At the optB88-vdW level, a cubic ScZrRuIr(110) slab [F-43m] (6.8 Å film) (remark: doubtful) shows an electronic DOS in a window of about ±0.2 eV centered on the Fermi energy of 0.784 states/eV per atom. At the HSE06 level, the (110) surface of MgScRhPd [F-43m] (4.5 Å film) (remark: doubtful: it includes the strain energy of another functional's geometry) shows a surface formation energy of 1.37 J m⁻². According to PBEsol, the v_La^{×} defect in tetragonal La2Ag3GaAl4 [P-4m2] (30-atom cell) has an electronic DOS in a window of about ±0.4 eV centered on the Fermi energy of 0.494 states/eV per atom. At the HSE06 level, an orthorhombic Cu2SiO3(110) slab [Cmc21] (4.7 Å film) shows a mean nearest-neighbour distance of 1.703 Å, a film thickness t from the outermost nuclear positions of 3.990 Å and a minimum nearest-neighbour distance of 1.580 Å.